[DFT (r2SCAN)] Au5Ag [No. 189], (10-10)-oriented surface, 12.9 Å film: calculated Eg = 0.00 eV
[MVS] Ti2SeS5 [Pm]: calculated Eg = 0.52 eV
[HISS] Ti3Pt2PdZn2Al [No. 38], (010)-oriented surface, 19.3 Å film: calculated Eg = 0.00 eV
[hybrid DFT (HSE06)] RbO2F2 [C2/m], (010) surface, 6.6 Å film: calculated Eg = 0.00 eV
[hybrid DFT (HSE06)] La3AgAu [Cmcm]: calculated Eg = 0.00 eV
[DFT (r2SCAN)] NbMoSe4 [C2/m], sheet, 2 layers: calculated Eg = 0.00 eV
[DFT (r2SCAN)] NbAu5 [No. 10]: calculated Eg = 0.00 eV
[hybrid DFT (HSE06)] CaRuCuSi2, (100) film, about 8 Å thick, with Sr for the outermost Ca: calculated Eg = 0.00 eV